Compound  Symmetry  Case  Method  Average nearest-neighbor distance [angstrom]  Mean bond length between the Ti site and its 7 nearest neighbours [angstrom]
Ti₂Ta₃Si₄  P2₁/c, monoclinic  on the lattice of Hf2Ta3Si4  r2SCAN  2.560  2.811